Calculated properties

a free-standing (110) film of 6 cation layers cut from monoclinic (P21/c) ZrO2, bare by HSE06 on r2SCAN+rVV10 geometries (remark: not checked against measurements; the k-mesh can miss a band edge) => χ (bulk CBM, two-surface average) 1.50 eV
unsupported 2-cation-layer (010) slab cleaved from ferroelectric o-HfO2 (Pca21), polar axis c, with 2 H2O taken up on each face per 26 Å² cell by HSE06 on r2SCAN+rVV10 geometries (remark: not checked against measurements; sensitive to the arrangement of H; the k-mesh can miss a band edge) => χ (bulk CBM, two-surface average) 1.63 eV